formula; symmetry; case; theory; remark; result
Zn5S3Te2; C2; +3% uniaxial strain along [010]; DFT-PBEsol; -; lowest optical-branch frequency at the BZ center (negative for an imaginary mode) 72.57 cm⁻¹
tetragonal intermetallic La10CuAu; I4/mmm; -; BEEF-vdW; -; average volume per atom 33.7 Å^3/atom
cubic intermetallic La3Sn; Pm-3m; -; PET-OMAD-S (machine-learned potential); -; "Hill-averaged Poisson ratio 0.308; longitudinal sound velocity vl (polycrystalline) 3.181 km/s; transverse sound velocity vt of the polycrystalline aggregate 1.676 km/s; Debye temperature from elastic constants 179.2 K"
cubic intermetallic CrFe4Co; F-43m; at the lattice parameters of CrFe4Pd; PBEsol+DMFT; -; "largest paramagnetic-state d-shell local moment at long times 4.002 Bohr magnetons; maximum equal-time d-shell moment 4.158 Bohr magnetons"
rhombohedral HgCd3S3Se; R3m; at the lattice parameters of HgZn3S3Se; DFT-HSE06; without LO-TO splitting; ω_max(Γ) 368 cm⁻¹
trigonal potassium calcium bismuth iodide KCaBiI6; P312; -; DFT-PBEsol; -; Debye temperature from elastic constants 85.88 K
Zn2Al2Se3Te2; P-3m1; -; vdW-DF3-opt2; -; lowest optical-branch frequency at the BZ center (negative for an imaginary mode) -94.31 cm⁻¹
InAlPAs; R3m; -; optB86b-vdW; -; average volume per atom 24.5 Å^3/atom
tetragonal silver zinc aluminum sulfide AgZn2AlS4; I-42m; -; DFT-r2SCAN; -; calculated bandgap 2.42 eV
orthorhombic niobium molybdenum silicide NbMoSi2; Imm2; -; PBEsol+DMFT; -; "largest paramagnetic-state d-shell local moment at long times 0.110 Bohr magnetons; maximum equal-time d-shell moment 1.742 Bohr magnetons; QP mass enhancement 1.111"
cubic calcium cadmium oxide CaCd3O4; Pm-3m; -; optB86b-vdW; -; average volume per atom 13.4 Å^3/atom
orthorhombic lanthanum yttrium scandium antimonide LaYSc2Sb2; Imma; -; SevenNet-l3i5 (machine-learned potential); -; bulk elastic modulus 66 GPa
rhombohedral rubidium silver bromide RbAgBr2; R-3m; -; DFT-r2SCAN; -; static dielectric constant 8.0
trigonal HfTi2GeC4; P3m1; -; BEEF-vdW; -; lowest optical-branch frequency at the BZ center (negative for an imaginary mode) 73.56 cm⁻¹
hexagonal intermetallic AgCu2Sn2; P-6m2; -; PET-MAD-S 1.6 (machine-learned potential); without LO-TO splitting; ω_max(Γ) 211 cm⁻¹
2H-YCuO2; -; -; DFT-PBEsol; -; average volume per atom 15.0 Å^3/atom